Calculated properties

When ZnSe (P6222) is calculated with PET-OMAD-S (machine-learned potential), the min. optical phonon freq. at Γ (imag. as negative) is 45.61 cm⁻¹.
When ordered ScIn0.5Ga0.5O3 (Cm) (ε_[010] = +1.5%, uniaxial) is calculated with GGA-PBEsol, the calculated lowest direct band-gap energy E_dir is 2.965 eV.
When Cs2ZrBr3I3 (R3m) ((0001) biaxial strain, ε = +2%) is calculated with GGA-PBEsol, the calculated E_g is 1.96 eV.
We ran GGA-PBE on Ru3Cu (P-6m2) (remark: doubtful: it includes the strain energy of another functional's geometry) and found that its E_form is 0.14 eV per atom.
We ran GGA-PBEsol on ordered SnHf0.5Ti0.5O3 (I4mm) (remark: doubtful) and found that its conduction-band effective mass is 0.31 m₀.
We ran GGA-PBEsol on Pb2ZrGeO6 (Amm2) and found that its harmonic average of the effective mass of holes over crystal directions is 0.525 m₀, its shear modulus (VRH average) is 41.47 GPa, its E_VRH is 109.8 GPa, its VRH Poisson's ratio is 0.323 and its isotropic aggregate V_P is 4.373 km/s.
When InAlNSb (R3m) ((0001) biaxial strain, ε = +2%) is calculated with LDA (remark: doubtful), the average band velocity magnitude at E_F is 4.010 10⁵ m/s and the total energy per atom referenced to zero strain is 5.837 meV/atom.
When CdNiCl4 (C2/m) (ε_[010] = +2.4%, uniaxial) is calculated with rVV10, the magnetization M is 0.33 μB per atom.